optB86b-vdW on r2SCAN geometries gives aluminum-site magnesium in niobium trialuminide (I4/mmm) (most stable of the symmetry-inequivalent sites) (remark: not checked against measurements) a solution energy of Mg relative to bulk Mg and bulk Al of 0.81 eV.
r2SCAN on r2SCAN+rVV10 geometries gives an unsupported 8-cation-layer (011) slab cleaved from ferroelectric o-Hf0.5Zr0.5O2 (Pca21) (alternating hafnium and zirconium planes, polar along c, strained -1.5% in both in-plane directions, both faces bare) (remark: not checked against measurements; includes the effect of the field from its faces' net charge; it may have no barrier to the lower form; only metastable) a slab excess energy over the equally strained bulk, divided by the combined area of both faces of 1.839 J/m2 and an energy relative to the unstrained bulk monoclinic (P21/c) phase of 600.5 meV per cation.
DD-RSH-CAM gives a silver interstitial in ordered Mg0.5Zn0.5Se (P-4m2) (atomically ordered alloy) (remark: a lower state may be missing; less sure for a partly filled d or f shell; this method missed its lab check) a (+1/-1) defect level above the top of the valence band of 3.53 eV and a (+1/-1) defect level below the bottom of the conduction band of 0.23 eV.
r2SCAN+rVV10//rev-vdW-DF2 predicts that Mo(CO)6(ads) → Mo(CO)5(ads) + CO(ads) on Si-terminated MoSi2(112) (tetragonal phase) precovered with 4.8×10¹⁴ H atoms/cm² (surface cell area 1.65 nm²) (remark: the same calculation in rev-vdW-DF2 missed its lab check on clean surfaces' barriers; any barrier to entering the layer is left out) has an Ea,app (from the gas-phase reactant) of 0.23 eV.